Calculations on CoAl in Pm-3m (under a constant hydrostatic pressure of 4 GPa, in tension along [111], other stresses relaxed, stress and strain counted from the hydrostatic state) with DFT (r2SCAN) (remark: run without spin, though a magnetic state lies lower at the highest stress) yield a tensile Cauchy stress σ at a strain of 1% of 3.97 GPa, a tensile Cauchy stress σ at a strain of 2.5% of 9.25 GPa, a tensile Cauchy stress σ at a strain of 5% of 16.7 GPa, a tensile Cauchy stress σ at a strain of 7.5% of 22.5 GPa, a tensile Cauchy stress σ at a strain of 10% of 26.9 GPa and a tensile Cauchy stress σ at a strain of 12.5% of 30.2 GPa.
With RPBE, we obtain for NiGe in Pnma (MnP-type structure, axes b < a < c, in tension along [001], other stresses relaxed) a tensile Cauchy stress σ at a strain of 1% of 0.95 GPa, a tensile Cauchy stress σ at a strain of 2.5% of 2.17 GPa, a tensile Cauchy stress σ at a strain of 5% of 4.21 GPa, a tensile Cauchy stress σ at a strain of 7.5% of 5.95 GPa, a tensile Cauchy stress σ at a strain of 8.8% of 6.46 GPa and a tensile Cauchy stress σ at a strain of 10% of 6.59 GPa.
With DFT-PBEsol, we obtain for cubic HfC (hafnium carbide) in Fm-3m (under [100] uniaxial tensile stress) a tensile Cauchy stress σ at a strain of 1% of 4.87 GPa, a tensile Cauchy stress σ at a strain of 2.5% of 11.3 GPa, a tensile Cauchy stress σ at a strain of 5% of 19.7 GPa and a tensile Cauchy stress σ at a strain of 7.5% of 25.8 GPa.
With DFT (r2SCAN), we obtain for rhombohedral Ga2O3 (gallium oxide) in R-3c (corundum prototype, [0001] tensile test, uniaxial stress state) a tensile Cauchy stress σ at a strain of 1% of 3.17 GPa, a tensile Cauchy stress σ at a strain of 2.5% of 7.69 GPa, a tensile Cauchy stress σ at a strain of 5% of 15.3 GPa, a tensile Cauchy stress σ at a strain of 7.5% of 22.8 GPa and a tensile Cauchy stress σ at a strain of 10% of 30.1 GPa.
Calculations on tetragonal NbAl3 (niobium trialuminide) in I4/mmm (D022 structure, uniaxial tension along [100] at a constant hydrostatic pressure of 4 GPa, all other stress components relaxed, stress and strain measured from the hydrostatic state) with RPBE (remark: past the first instability in r2SCAN) yield a tensile Cauchy stress σ at a strain of 15% of 22.2 GPa, a tensile Cauchy stress σ at a strain of 15.6% of 21.8 GPa, a tensile Cauchy stress σ at a strain of 16.2% of 20.7 GPa and a tensile Cauchy stress σ at a strain of 17.5% of 2.44 GPa.
Calculations on an ordered alloy formed by replacing 1 out of every 16 Ru atoms with Mn in Ru (ruthenium) in P63/mmc (neutral Ru15Mn supercell, space group P-6m2, uniaxial tension along [0001], all other stress components relaxed) with DFT (r2SCAN) yield a tensile Cauchy stress σ at a strain of 11.2% of 35.0 GPa, a tensile Cauchy stress σ at a strain of 12.5% of 34.6 GPa, a tensile Cauchy stress σ at a strain of 15% of 34.3 GPa and a tensile Cauchy stress σ at a strain of 17.5% of 32.6 GPa.
With DFT (r2SCAN), we obtain for hexagonal Pd2Si (palladium silicide) in P-62m (Fe2P structure, under uniaxial tensile stress along [0001]) (remark: past the first instability in r2SCAN) a tensile Cauchy stress σ at a strain of 42.5% of 23.7 GPa, a tensile Cauchy stress σ at a strain of 45% of 23.6 GPa, a tensile Cauchy stress σ at a strain of 47.5% of 23.3 GPa and a tensile Cauchy stress σ at a strain of 50% of 22.8 GPa.
With RPBE, we obtain for cubic LiF (lithium fluoride) in Fm-3m (under [111] uniaxial tensile stress) a tensile Cauchy stress σ at a strain of 1% of 1.28 GPa, a tensile Cauchy stress σ at a strain of 2.5% of 3.18 GPa, a tensile Cauchy stress σ at a strain of 5% of 6.26 GPa, a tensile Cauchy stress σ at a strain of 7.5% of 9.21 GPa, a tensile Cauchy stress σ at a strain of 10% of 12.0 GPa and a tensile Cauchy stress σ at a strain of 12.5% of 14.6 GPa.